According to r2SCAN, ScWRu2 [P4/mmm, No. 123] has an EFG V_zz (Sc) of 0.02 ×10²¹ V/m², an EFG V_zz (W) of 0.70 ×10²¹ V/m², an EFG asymmetry parameter η at the W site of 0.00, an EFG V_zz (Ru) of 4.16 ×10²¹ V/m², an EFG asymmetry parameter η at the Ru site of 0.00 and a Ru NQCC (absolute value) of 46.2 MHz.
According to r2SCAN+rVV10, C15H8O7S [P-1, No. 2] has an EFG V_zz (S) of -8.19 ×10²¹ V/m², an EFG asymmetry parameter η at the S site of 0.66, a S NQCC (absolute value) of 13.7 MHz and a highest zero-field quadrupole resonance frequency of the S nuclei of 7.34 MHz.
According to r2SCAN, LaSc2Ni9 [P6_3/mmc, No. 194] has an EFG V_zz (La) of 4.40 ×10²¹ V/m², an EFG asymmetry parameter η at the La site of 0.00, a La NQCC (absolute value) of 21.9 MHz, a highest zero-field quadrupole resonance frequency of the La nuclei of 4.69 MHz, an EFG V_zz (Sc) of 0.75 ×10²¹ V/m² and an EFG asymmetry parameter η at the Sc site of 0.00.
According to r2SCAN, Ti5Mo4In [P4/mmm, No. 123] has an EFG V_zz (In) of -7.60 ×10²¹ V/m², an EFG asymmetry parameter η at the In site of 0.00, an In NQCC (absolute value) of 142 MHz and a highest zero-field quadrupole resonance frequency of the In nuclei of 23.7 MHz.
At the r2SCAN level, MnGa6 [P2_1/m, No. 11] shows an EFG V_zz (Mn) of 2.35 ×10²¹ V/m², an EFG asymmetry parameter η at the Mn site of 0.62, a Mn NQCC (absolute value) of 18.7 MHz and a highest zero-field quadrupole resonance frequency of the Mn nuclei of 5.27 MHz.
At the r2SCAN+rVV10 level, La4RuBi2 [I4/mmm] shows an EFG V_zz (Ru) of -15.9 ×10²¹ V/m², an EFG asymmetry parameter η at the Ru site of 0.00, a Ru NQCC (absolute value) of 176 MHz, a highest zero-field quadrupole resonance frequency of the Ru nuclei of 52.9 MHz, an EFG V_zz (Bi) of -15.6 ×10²¹ V/m² and an EFG asymmetry parameter η at the Bi site of 0.00.
According to r2SCAN+rVV10, C13H19NO6 [P2_1, No. 4] has an EFG V_zz (N) of -8.74 ×10²¹ V/m², an EFG asymmetry parameter η at the N site of 0.25, a N NQCC (absolute value) of 4.32 MHz and a highest zero-field quadrupole resonance frequency of the N nuclei of 3.51 MHz.
At the r2SCAN+rVV10 level, C12H19Cl2N3OPd [P-1] shows an EFG V_zz (O) of -16.7 ×10²¹ V/m², an EFG asymmetry parameter η at the O site of 0.96, an O NQCC (absolute value) of 10.3 MHz and a highest zero-field quadrupole resonance frequency of the O nuclei of 2.75 MHz.
According to r2SCAN, CaLa2Pt2 [P4/mbm, No. 127] has an EFG V_zz (Ca) of 2.18 ×10²¹ V/m², an EFG asymmetry parameter η at the Ca site of 0.00, a Ca NQCC (absolute value) of 2.15 MHz, a highest zero-field quadrupole resonance frequency of the Ca nuclei of 0.461 MHz, an EFG V_zz (La) of 6.48 ×10²¹ V/m² and an EFG asymmetry parameter η at the La site of 0.79.
According to r2SCAN, BaCu2Zn9 [I4_1/amd, No. 141] has an EFG V_zz (Ba) of -0.59 ×10²¹ V/m², an EFG asymmetry parameter η at the Ba site of 0.00, a Ba NQCC (absolute value) of 3.34 MHz, a highest zero-field quadrupole resonance frequency of the Ba nuclei of 1.67 MHz, an EFG V_zz (Cu) of 2.39 ×10²¹ V/m² and an EFG asymmetry parameter η at the Cu site of 0.46.
At the r2SCAN level, CaPd3Cu8 [P3m1] shows an EFG V_zz (Ca) of 0.43 ×10²¹ V/m², an EFG asymmetry parameter η at the Ca site of 0.00, a Ca NQCC (absolute value) of 0.424 MHz and a highest zero-field quadrupole resonance frequency of the Ca nuclei of 0.091 MHz.
At the r2SCAN level, Sc3Ru3GeAs2 [P-62m, No. 189] shows an EFG V_zz (As) of -7.87 ×10²¹ V/m², an EFG asymmetry parameter η at the As site of 0.00, an As NQCC (absolute value) of 59.2 MHz and a highest zero-field quadrupole resonance frequency of the As nuclei of 29.6 MHz.
According to r2SCAN, Ba5V3O12F apatite has an EFG V_zz (V) of -2.04 ×10²¹ V/m², an EFG asymmetry parameter η at the V site of 0.14, a V NQCC (absolute value) of 2.56 MHz, a highest zero-field quadrupole resonance frequency of the V nuclei of 0.548 MHz, an EFG V_zz (F) of -0.23 ×10²¹ V/m² and an EFG asymmetry parameter η at the F site of 0.00.
At the r2SCAN level, La2PdPt3Al2 [P3m1, No. 156] shows an EFG V_zz (Pd) of 6.94 ×10²¹ V/m², an EFG asymmetry parameter η at the Pd site of 0.00, a Pd NQCC (absolute value) of 111 MHz and a highest zero-field quadrupole resonance frequency of the Pd nuclei of 33.2 MHz.
According to r2SCAN, K2BaBe2H8 [R-3m] has an EFG V_zz (K) of 1.32 ×10²¹ V/m², an EFG asymmetry parameter η at the K site of 0.00, a K NQCC (absolute value) of 1.93 MHz, a highest zero-field quadrupole resonance frequency of the K nuclei of 0.965 MHz, an EFG V_zz (Ba) of -5.67 ×10²¹ V/m² and an EFG asymmetry parameter η at the Ba site of 0.00.
According to r2SCAN, Y12ScIn3 [P4/mmm] has an EFG V_zz (Sc) of -1.70 ×10²¹ V/m², an EFG asymmetry parameter η at the Sc site of 0.00, a Sc NQCC (absolute value) of 9.03 MHz and a highest zero-field quadrupole resonance frequency of the Sc nuclei of 1.93 MHz.